First-principles data

Within r2SCAN, trigonal Ag$_3$K$_2$BH$_4$ (P3) is found to have a net moment of 0.00 μB per atom.

Within HSE06, tetragonal CeGeO$_4$ (cerium(IV) germanate) (I4$_1$/amd) is found to have a calculated least direct gap of 3.37 eV.

shandite-type In$_2$Ni$_3$S$_2$ was studied in r2SCAN, where its resistivity at 300 K equals 25.3 μΩ cm.

Within HSE06, monoclinic BeKBr$_2$Cl (C2/m) is found to have a calculated band gap of 5.85 eV.

Within DD-r2SCANH with spin-orbit coupling, cubic TlKCl$_2$ (Fm-3m) is found to have an excess of the least direct gap over the band gap by DD-r2SCANH of 0.56 eV.

monoclinic BiKO$_2$ (C2/c) was studied in HSE06, where its calculated least direct gap equals 2.61 eV.

Within r2SCAN, orthorhombic YLaB$_2$N$_2$ (Amm2) is found to have an energy of formation of -1.26 eV per atom.

tetragonal HgB$_2$Se$_4$ (I-4) was studied in r2SCAN, with polar phonons by Feynman's polaron, where its mass of the electrons' large polaron equals 0.185 mₑ and its mass of the holes' large polaron equals 0.831 mₑ.